Simulation summary

According to r2SCAN meta-GGA, Bi substituting for Ge (next to 5 Ge and 5 W) in WGeSi in Amm2 (1 in 8) has a mean density of states in a window of roughly ±0.4 eV centred on EF of 0.200 states/eV per atom. According to GGA-PBEsol, a bismuth atom occupying a tantalum lattice site (BiTa) in ordered Ta₀.₅Nb₀.₅P in Pmm2 (1 in 8) has a mean density of states in a window of roughly ±0.4 eV centred on EF of 0.348 states/eV per atom.